lone Ir atom adsorbed on Ta(110) with both in-plane lattice constants expanded by 3% by transition-state theory on RPBE with r2SCAN+rVV10's prefactor (remark: not checked against measurements) => rate per path of hopping in the easiest direction (25 °C) 0.062 s⁻¹, rate per path of hopping in the easiest direction (100 °C) 29 s⁻¹, rate per path of hopping in the easiest direction (250 °C) 31000 s⁻¹, rate per path of hopping in the easiest direction (400 °C) 1.5e+06 s⁻¹
a single H adatom on bare rutile TiO2(110) by transition-state theory on PBEsol (remark: the same calculation in r2SCAN+rVV10 missed its lab check on barriers; depends on the slab's thickness; the prefactor is assumed, and may be tenfold off) => rate per path of hopping in the easiest direction (25 °C) 0.00069 s⁻¹, rate per path of hopping in the easiest direction (100 °C) 1.4 s⁻¹, rate per path of hopping in the easiest direction (250 °C) 8800 s⁻¹, rate per path of hopping in the easiest direction (400 °C) 1.2e+06 s⁻¹
single Cu adatom on Cu(111) at +1.5% biaxial strain by transition-state theory on r2SCAN+rVV10 (remark: not checked against measurements; only a scale, as the barrier is under 3 kT) => rate per path of hopping in the easiest direction (25 °C) 1.8e+11 s⁻¹, rate per path of hopping in the easiest direction (100 °C) 2.9e+11 s⁻¹, rate per path of hopping in the easiest direction (250 °C) 5e+11 s⁻¹, rate per path of hopping in the easiest direction (400 °C) 6.9e+11 s⁻¹
lone Nb adatom on a coherently strained 2 ML Nb overlayer on Mo(110) by transition-state theory on r2SCAN+rVV10 (remark: not checked against measurements; functionals disagree on its spin; the added element's arrangement is assumed; only a scale, as the barrier is under 3 kT) => rate per path of hopping in the easiest direction (400 °C) 9.4e+10 s⁻¹
single cobalt adatom on Ru(0001) whose surface layer is a quarter Al by transition-state theory on PBEsol (remark: not checked against measurements; the added element's arrangement is assumed) => rate per path of hopping in the easiest direction (25 °C) 41 s⁻¹, rate per path of hopping in the easiest direction (100 °C) 6400 s⁻¹, rate per path of hopping in the easiest direction (250 °C) 2e+06 s⁻¹, rate per path of hopping in the easiest direction (400 °C) 4.9e+07 s⁻¹
a single Ru adatom on bare ZrN(100) by transition-state theory on r2SCAN+rVV10 (remark: this method missed its lab check on barriers; the program warned about an electronic state) => rate per path of hopping in the easiest direction (25 °C) 3.7e-07 s⁻¹, rate per path of hopping in the easiest direction (100 °C) 0.0022 s⁻¹, rate per path of hopping in the easiest direction (250 °C) 45 s⁻¹, rate per path of hopping in the easiest direction (400 °C) 11000 s⁻¹
adsorbed Mo monomer on compressively strained Ir(111) (3%, biaxial) by transition-state theory on RPBE with r2SCAN+rVV10's prefactor (remark: not checked against measurements) => rate per path of hopping in the easiest direction (25 °C) 69000 s⁻¹, rate per path of hopping in the easiest direction (100 °C) 2.5e+06 s⁻¹, rate per path of hopping in the easiest direction (250 °C) 1.4e+08 s⁻¹, rate per path of hopping in the easiest direction (400 °C) 1.4e+09 s⁻¹
single Ag adatom on a 1-ML pseudomorphic Ag film on W(110) by transition-state theory on PBEsol with r2SCAN+rVV10's prefactor (remark: not checked against measurements; the clean slab's structure differs between functionals; the added element's arrangement is assumed) => rate per path of hopping in the easiest direction (25 °C) 8.6e+07 s⁻¹, rate per path of hopping in the easiest direction (100 °C) 6.1e+08 s⁻¹, rate per path of hopping in the easiest direction (250 °C) 5.7e+09 s⁻¹, rate per path of hopping in the easiest direction (400 °C) 1.9e+10 s⁻¹
a single Ir adatom on bare CoSi2(111), ending in a Si-Co-Si trilayer by transition-state theory on rev-vdW-DF2 with r2SCAN+rVV10's prefactor (remark: the same calculation in r2SCAN+rVV10 missed its lab check on barriers) => rate per path of hopping in the easiest direction (25 °C) 7e-25 s⁻¹, rate per path of hopping in the easiest direction (100 °C) 1.8e-17 s⁻¹, rate per path of hopping in the easiest direction (250 °C) 5e-09 s⁻¹, rate per path of hopping in the easiest direction (400 °C) 0.00024 s⁻¹
single palladium adatom on a bare GaN(10-10) surface by transition-state theory on PBEsol with r2SCAN+rVV10's prefactor (remark: the same calculation in r2SCAN+rVV10 missed its lab check on barriers) => rate per path of hopping in the easiest direction (25 °C) 59000 s⁻¹, rate per path of hopping in the easiest direction (100 °C) 1.9e+06 s⁻¹, rate per path of hopping in the easiest direction (250 °C) 1e+08 s⁻¹, rate per path of hopping in the easiest direction (400 °C) 9.4e+08 s⁻¹
a single Mg adatom on bare θ-TaN(0001), ending in Ta by transition-state theory on rev-vdW-DF2 (remark: the same calculation in r2SCAN+rVV10 missed its lab check on barriers) => rate per path of hopping in the easiest direction (25 °C) 1.6e+10 s⁻¹, rate per path of hopping in the easiest direction (100 °C) 4.7e+10 s⁻¹
isolated Cu atom on Rh(111) precovered with 1/4 monolayer of N by transition-state theory on r2SCAN+rVV10 with PBEsol's prefactor (remark: not checked against measurements; the slab's magnetism may be an artefact; the added element's arrangement is assumed) => rate per path of hopping in the easiest direction (25 °C) 1.4e+08 s⁻¹, rate per path of hopping in the easiest direction (100 °C) 1e+09 s⁻¹, rate per path of hopping in the easiest direction (250 °C) 9.9e+09 s⁻¹, rate per path of hopping in the easiest direction (400 °C) 3.5e+10 s⁻¹
lone Au ad-atom on Al(111) by transition-state theory on RPBE with r2SCAN+rVV10's prefactor (remark: the same calculation in r2SCAN+rVV10 missed its lab check on barriers) => rate per path of hopping in the easiest direction (25 °C) 1e+10 s⁻¹, rate per path of hopping in the easiest direction (100 °C) 2.7e+10 s⁻¹
isolated Ti adatom on TiN(111) with O adsorbed at full coverage on the would-be N sites of the next layer by transition-state theory on rev-vdW-DF2 with r2SCAN+rVV10's prefactor (remark: the same calculation in r2SCAN+rVV10 missed its lab check on barriers; an idealized termination) => rate per path of hopping in the easiest direction (25 °C) 6.8e-11 s⁻¹, rate per path of hopping in the easiest direction (100 °C) 3.1e-06 s⁻¹, rate per path of hopping in the easiest direction (250 °C) 0.63 s⁻¹, rate per path of hopping in the easiest direction (400 °C) 560 s⁻¹
lone Co ad-atom on Pt(111) by transition-state theory on r2SCAN+rVV10 (remark: this method missed its lab check on barriers; only a scale, as the barrier is under 3 kT) => rate per path of hopping in the easiest direction (400 °C) 5.9e+10 s⁻¹
a single Gd adatom on Ag(111) by transition-state theory on PBEsol with r2SCAN+rVV10's prefactor (remark: the same calculation in r2SCAN+rVV10 missed its lab check on barriers; only a scale, as the barrier is under 3 kT) => rate per path of hopping in the easiest direction (25 °C) 4.2e+11 s⁻¹, rate per path of hopping in the easiest direction (100 °C) 5.1e+11 s⁻¹, rate per path of hopping in the easiest direction (250 °C) 6.4e+11 s⁻¹, rate per path of hopping in the easiest direction (400 °C) 7.2e+11 s⁻¹